Within r²SCAN, a Ga atom (bonded to 4 O; 3.80 Å from the defect) at an O vacancy holding one H (charge +1; as H on metal; the missing O was bonded to 1 In and 2 Ga; nearest metals Ga at 1.7 Å, In at 2.0 Å, Ga at 2.6 Å, Ga at 3.3 Å and In at 3.4 Å) in In-Ga-O in the amorphous phase (In:Ga at. ratio 1:2) (remark: not checked against measurements; a learned potential made the glass; without the cell's charged background, about 0.2 eV higher per unit of positive charge; with the core hole its sign may differ) is found to have an initial-state Ga 1s binding energy relative to the average for gallium in the defect-free film of -0.01 eV and an initial-state gallium 1s core-electron binding energy minus that of the same atom without the defect of 0.12 eV.

Within r²SCAN, a Ga atom (bonded to 4 O; 3.08 Å from the defect) at interstitial H (charge +1; as a hydroxyl; nearest metals In at 2.7 Å, In at 2.8 Å, Zn at 2.9 Å, Zn at 2.9 Å and Ga at 3.1 Å) in amorphous In-Ga-Zn oxide (In:Ga:Zn = 1:1:2) (remark: not checked against measurements; a learned potential made the glass; without the cell's charged background, about 0.2 eV higher per unit of positive charge; with the core hole its sign may differ) is found to have an initial-state Ga 1s binding energy relative to the average for gallium in the defect-free film of -0.10 eV and an initial-state gallium 1s core-electron binding energy minus that of the same atom without the defect of 0.01 eV.